Calculated properties

DD-PBE0 on HSE06 geometries gives Mg on In's site next to Sn on In's site in bixbyite In2O3 in Ia-3 (charge +1, spin 1/2, on the In site with 6 O at a mean 2.18 Å and the In site with 6 O at a mean 2.19 Å, about C1 symmetry, nucleus: In with 6 O at 2.16 to 2.29 Å, 2.29 Å from the atom with the most spin) (remark: the isotropic part lacks core polarization) a ¹¹⁵In isotropic hyperfine constant of -57.1 MHz and a ¹¹⁵In dipolar hyperfine coupling T (A∥ = A_iso + 2T) of -2.07 MHz.